DFT results

crystal & space group & case & theory & remark & substitutional energy [eV] \\
\hline
SnO$_2$ (tin dioxide) & #65 & antimony replacing tin (site 2 of 2), +1% biaxial strain in the (110) plane, 1/8 doping & DFT (LDA) & doubtful: it includes the strain energy of another functional's geometry & 1.3 \\